{"formula": "Ga2PSb", "sg": "#8", "case": "at the lattice parameters of Ga2AsSb", "xc": "hybrid DFT (HSE06)", "calculated electronic band gap [eV]": 0.70}
{"formula": "Kr", "sg": "#194", "case": "3 GPa", "xc": "vdW-DF3-opt1", "calculated electronic band gap [eV]": 7.31, "expt.": "Kr (solid, Fm-3m) at ambient pressure: band gap = 11.7 eV (20 K, optical absorption)"}